DFT results

crystal & symmetry & system & method & remark & result \\
\hline
In(NH3)(NH2)F2 & P21/c & mobile electrons & HSE06 with spin–orbit coupling & - & peak relaxation-time-normalized power factor at room temperature 2.8 ×10¹⁰ W/(m K² s); peak relaxation-time-normalized power factor at 600 K 7.8 ×10¹⁰ W/(m K² s); peak relaxation-time-normalized power factor at 900 K 14 ×10¹⁰ W/(m K² s) \\
Zn3In2F8 & C2/m & holes in the valence band & r²SCAN with spin–orbit coupling & - & peak relaxation-time-normalized power factor at room temperature 8.3 ×10¹⁰ W/(m K² s); peak relaxation-time-normalized power factor at 600 K 17 ×10¹⁰ W/(m K² s); peak relaxation-time-normalized power factor at 900 K 24 ×10¹⁰ W/(m K² s) \\
InGeO3 & P-31m & holes & r²SCAN with spin–orbit coupling & - & largest ratio of power factor to scattering time at room temperature with a thermopower of at least 100 μV/K in magnitude 12 ×10¹⁰ W/(m K² s) \\
antimony sulfobromide & Pnma & holes in the valence band & r²SCAN with spin–orbit coupling & - & peak relaxation-time-normalized power factor at room temperature 11 ×10¹⁰ W/(m K² s); peak relaxation-time-normalized power factor at 600 K 26 ×10¹⁰ W/(m K² s); peak relaxation-time-normalized power factor at 900 K 37 ×10¹⁰ W/(m K² s) \\
C2H5KN3O3PS2 & P-1 & holes in the valence band & HSE06 with spin–orbit coupling & The holes are so heavy that they may hop rather than move in bands, which the calculation assumes & peak relaxation-time-normalized power factor at room temperature 3.4 ×10¹⁰ W/(m K² s); peak relaxation-time-normalized power factor at 600 K 3.0 ×10¹⁰ W/(m K² s); peak relaxation-time-normalized power factor at 900 K 2.6 ×10¹⁰ W/(m K² s) \\
ordered Ga0.25Al0.75N & Cm & mobile electrons & HSE06 with spin–orbit coupling & - & peak relaxation-time-normalized power factor at room temperature 2.2 ×10¹⁰ W/(m K² s); peak relaxation-time-normalized power factor at 600 K 6.1 ×10¹⁰ W/(m K² s); peak relaxation-time-normalized power factor at 900 K 11 ×10¹⁰ W/(m K² s) \\
Na3Sn2ClF6 & R-3c & mobile electrons & HSE06 with spin–orbit coupling & - & peak relaxation-time-normalized power factor at room temperature 16 ×10¹⁰ W/(m K² s); peak relaxation-time-normalized power factor at 600 K 32 ×10¹⁰ W/(m K² s); peak relaxation-time-normalized power factor at 900 K 48 ×10¹⁰ W/(m K² s) \\
ZnGa2SeS3 & P1 & holes & HSE06 with spin–orbit coupling & - & largest ratio of power factor to scattering time at room temperature with a thermopower of at least 100 μV/K in magnitude 11 ×10¹⁰ W/(m K² s) \\
CaBiSbO6 & P-31c & mobile electrons & HSE06 with spin–orbit coupling & - & peak relaxation-time-normalized power factor at room temperature 2.8 ×10¹⁰ W/(m K² s); peak relaxation-time-normalized power factor at 600 K 7.7 ×10¹⁰ W/(m K² s); peak relaxation-time-normalized power factor at 900 K 14 ×10¹⁰ W/(m K² s) \\
K2ReH9 & P-62m & electrons & HSE06 with spin–orbit coupling & - & peak relaxation-time-normalized power factor at room temperature 20 ×10¹⁰ W/(m K² s); peak relaxation-time-normalized power factor at 600 K 25 ×10¹⁰ W/(m K² s); peak relaxation-time-normalized power factor at 900 K 25 ×10¹⁰ W/(m K² s) \\
Ba(ClO4)2·3H2O & P63/m & electrons & r²SCAN with spin–orbit coupling & - & peak relaxation-time-normalized power factor at room temperature 3.1 ×10¹⁰ W/(m K² s); peak relaxation-time-normalized power factor at 600 K 8.3 ×10¹⁰ W/(m K² s); peak relaxation-time-normalized power factor at 900 K 16 ×10¹⁰ W/(m K² s) \\
BaSc2(SeO3)4 & P-1 & mobile electrons & r²SCAN with spin–orbit coupling & - & peak relaxation-time-normalized power factor at room temperature 12 ×10¹⁰ W/(m K² s); peak relaxation-time-normalized power factor at 600 K 15 ×10¹⁰ W/(m K² s); peak relaxation-time-normalized power factor at 900 K 17 ×10¹⁰ W/(m K² s) \\
Ba5As2OS & Cmc21 & mobile electrons & HSE06 with spin–orbit coupling & - & peak relaxation-time-normalized power factor at room temperature 4.0 ×10¹⁰ W/(m K² s); peak relaxation-time-normalized power factor at 600 K 9.9 ×10¹⁰ W/(m K² s); peak relaxation-time-normalized power factor at 900 K 16 ×10¹⁰ W/(m K² s) \\
Ta2FePtSn2 & I-42d & mobile electrons & HSE06 with spin–orbit coupling & - & peak relaxation-time-normalized power factor at room temperature 7.1 ×10¹⁰ W/(m K² s); peak relaxation-time-normalized power factor at 600 K 20 ×10¹⁰ W/(m K² s); peak relaxation-time-normalized power factor at 900 K 39 ×10¹⁰ W/(m K² s) \\
BaSr2Ti2O7 & I4/mmm & mobile electrons & r²SCAN with spin–orbit coupling & - & peak relaxation-time-normalized power factor at room temperature 9.8 ×10¹⁰ W/(m K² s); peak relaxation-time-normalized power factor at 600 K 21 ×10¹⁰ W/(m K² s); peak relaxation-time-normalized power factor at 900 K 31 ×10¹⁰ W/(m K² s) \\
Zr2NiRuBi2 & I-42d & electrons & r²SCAN with spin–orbit coupling & The undoped crystal's own electrons and holes change the coefficient by 10 μV/K or more up to 10¹⁸ per cm³ at 600 K and up to 10¹⁹ at 900 K, and the second set's often at heavier doping and lower temperature too. Those values hang on the gap, and on giving electrons and holes the same relaxation time. HSE06 gives these bands a gap of 0.67 eV & peak relaxation-time-normalized power factor at room temperature 6.8 ×10¹⁰ W/(m K² s); peak relaxation-time-normalized power factor at 600 K 18 ×10¹⁰ W/(m K² s); peak relaxation-time-normalized power factor at 900 K 31 ×10¹⁰ W/(m K² s) \\
sodium hexahydroxyplatinate & P-3 & holes in the valence band & HSE06 with spin–orbit coupling & The holes are so heavy that they may hop rather than move in bands, which the calculation assumes & peak relaxation-time-normalized power factor at room temperature 9.8 ×10¹⁰ W/(m K² s); peak relaxation-time-normalized power factor at 600 K 7.2 ×10¹⁰ W/(m K² s); peak relaxation-time-normalized power factor at 900 K 5.5 ×10¹⁰ W/(m K² s) \\
LTB & I41cd & mobile electrons & HSE06 with spin–orbit coupling & - & peak relaxation-time-normalized power factor at room temperature 3.5 ×10¹⁰ W/(m K² s); peak relaxation-time-normalized power factor at 600 K 9.4 ×10¹⁰ W/(m K² s); peak relaxation-time-normalized power factor at 900 K 17 ×10¹⁰ W/(m K² s) \\
In2GeTe & I-42d & electrons & HSE06 with spin–orbit coupling & - & largest ratio of power factor to scattering time at 900 K with a thermopower of at least 100 μV/K in magnitude 3.6 ×10¹⁰ W/(m K² s) \\
CsCl-type strontium sulfide & - & holes in the valence band & HSE06 with spin–orbit coupling & - & peak relaxation-time-normalized power factor at room temperature 14 ×10¹⁰ W/(m K² s); peak relaxation-time-normalized power factor at 600 K 40 ×10¹⁰ W/(m K² s); peak relaxation-time-normalized power factor at 900 K 84 ×10¹⁰ W/(m K² s) \\
SrY2Si3O10 & P-1 & holes in the valence band & r²SCAN with spin–orbit coupling & The holes are so heavy that they may hop rather than move in bands, which the calculation assumes & peak relaxation-time-normalized power factor at room temperature 5.6 ×10¹⁰ W/(m K² s); peak relaxation-time-normalized power factor at 600 K 6.9 ×10¹⁰ W/(m K² s); peak relaxation-time-normalized power factor at 900 K 7.5 ×10¹⁰ W/(m K² s) \\
ordered InSb0.5P0.5 & I-42d & mobile electrons & r²SCAN with spin–orbit coupling & The undoped crystal's own electrons and holes change the coefficient by 10 μV/K or more up to 10¹⁸ per cm³ at 900 K, and the second set's often at heavier doping and lower temperature too. Those values hang on the gap, and on giving electrons and holes the same relaxation time. r2SCAN usually makes a gap too narrow. HSE06 gives these bands a gap of 0.69 eV & peak relaxation-time-normalized power factor at room temperature 0.72 ×10¹⁰ W/(m K² s); peak relaxation-time-normalized power factor at 600 K 2.1 ×10¹⁰ W/(m K² s); peak relaxation-time-normalized power factor at 900 K 7.4 ×10¹⁰ W/(m K² s) \\
BeSiAsP & Cc & holes in the valence band & HSE06 with spin–orbit coupling & - & largest ratio of power factor to scattering time at room temperature with a thermopower of at least 100 μV/K in magnitude 11 ×10¹⁰ W/(m K² s) \\
tetragonal CsN3 & I4/mcm & electrons & r²SCAN with spin–orbit coupling & - & peak relaxation-time-normalized power factor at room temperature 16 ×10¹⁰ W/(m K² s); peak relaxation-time-normalized power factor at 600 K 43 ×10¹⁰ W/(m K² s); peak relaxation-time-normalized power factor at 900 K 67 ×10¹⁰ W/(m K² s) \\